First-principles data

scalar-relativistic r2SCAN gives an isolated neutral P–Cs atom pair (screened-to-unscreened ratio of the internuclear potential, for the lowest state found) (remark: not checked against measurements) a screening function (0.6 Å apart) of 0.0449, a screening function (0.7 Å apart) of 0.0317, a screening function (0.8 Å apart) of 0.0231, a screening function (0.9 Å apart) of 0.0175, a screening function (1 Å apart) of 0.0136 and a screening function (1.1 Å apart) of 0.0104.
scalar-relativistic r2SCAN gives an isolated neutral S–Pt atom pair (screened-to-unscreened ratio of the internuclear potential, for the lowest state found) (remark: not checked against measurements; lacks spin-orbit coupling, which matters here) a screening function (1 Å apart) of 0.00707, a screening function (1.1 Å apart) of 0.00469, a screening function (1.2 Å apart) of 0.00305, a screening function (1.3 Å apart) of 0.00190, a screening function (1.4 Å apart) of 0.00109 and a screening function (1.5 Å apart) of 0.000507.
scalar-relativistic r2SCAN gives an isolated neutral Co–I atom pair (screened-to-unscreened ratio of the internuclear potential, for the lowest state found) (remark: not checked against measurements; r2SCAN's free Co atom has a configuration that isn't the lowest in CCSD(T)) a screening function (1.6 Å apart) of 0.000664, a screening function (1.8 Å apart) of 0.000111, a screening function (2 Å apart) of -0.000173 and a screening function (2.2 Å apart) of -0.000307.
scalar-relativistic r2SCAN predicts that an isolated neutral Al–Ir atom pair (screened-to-unscreened ratio of the internuclear potential, for the lowest state found) (remark: not checked against measurements) has a screening function (0.6 Å apart) of 0.0331, a screening function (0.7 Å apart) of 0.0228 and a screening function (0.8 Å apart) of 0.0160.
scalar-relativistic r2SCAN predicts that an isolated neutral Na–Y atom pair (screened-to-unscreened ratio of the internuclear potential, for the lowest state found) (remark: not checked against measurements) has a screening function (1.8 Å apart) of 0.00141, a screening function (2 Å apart) of 0.000805, a screening function (2.2 Å apart) of 0.000444, a screening function (2.4 Å apart) of 0.000212, a screening function (2.6 Å apart) of 6.45e-05 and a screening function (2.8 Å apart) of -1.86e-05.
scalar-relativistic r2SCAN predicts that an isolated neutral B–As atom pair (screened-to-unscreened ratio of the internuclear potential, for the lowest state found) (remark: not checked against measurements) has a screening function (0.1 Å apart) of 0.483, a screening function (0.125 Å apart) of 0.418, a screening function (0.15 Å apart) of 0.362, a screening function (0.2 Å apart) of 0.274, a screening function (0.25 Å apart) of 0.214 and a screening function (0.3 Å apart) of 0.173.
scalar-relativistic r2SCAN gives an isolated neutral Ga–Ag atom pair (screened-to-unscreened ratio of the internuclear potential, for the lowest state found) (remark: not checked against measurements) a screening function (2.2 Å apart) of -0.000175.
scalar-relativistic r2SCAN gives an isolated pair of neutral C and Rb atoms (lowest electronic state found, the interaction energy over the bare nuclei's repulsion) (remark: not checked against measurements) a screening function (0.9 Å apart) of 0.0203, a screening function (1 Å apart) of 0.0140, a screening function (1.1 Å apart) of 0.00955, a screening function (1.2 Å apart) of 0.00654, a screening function (1.3 Å apart) of 0.00451 and a screening function (1.4 Å apart) of 0.00313.